rSCAN run on beta-tin nitride finished: volume per atom = 16.6 Å^3/atom
CHGNet 0.3.0 (machine-learned potential) run on high quartz (silica) finished: θD^el = 520.5 K [measured: SiO2 (amorphous): Debye temperature 491 K (298 K, from elastic constants, from room-temperature elastic data)]
PBEsol run on orthorhombic Cu2FeSnS4 (CFTS) (Fmm2), +1.12% shear strain between [010] and [100] finished: largest local magnetic moment (spin contribution) = 2.829 μ_B, strain energy = 0.115 meV per atom, stress in shear = 0.170 GPa
PBE+D2 run on Co2FeAl (Cmmm) (remark: doubtful: it includes the strain energy of another functional's geometry) finished: E − E(Cmcm) = 13.25 meV per atom
PBE+D3(BJ) run on rhombohedral AlAuBr4 (R-3m) finished: ρ = 5.995 g/cm^3, average distance from each atom to its closest neighbor = 2.719 angstrom, length of lattice vector a = 3.876 angstrom, lattice parameter c = 34.72 angstrom, average Br-site bond length (3 nearest neighbors) = 2.719 angstrom
r2SCAN run on orthorhombic CoIrRuW (Pmmm) finished: D(E) averaged from about 0.2 eV below to about 0.2 eV above EF = 0.482 states/eV per atom, average vF = 4.991 10⁵ m/s
PBE run on orthorhombic CoMoB (Pnma), +0.5% biaxial strain in the (010) plane finished: D(E) averaged from about 0.4 eV below to about 0.4 eV above EF = 0.566 states/eV per atom, strain energy = 0.759 meV per atom, average in-plane stress (tensile positive) = 2.364 GPa
LDA run on CoAl2 (P-3m1) finished: magnetic moment = 0.13 μB/atom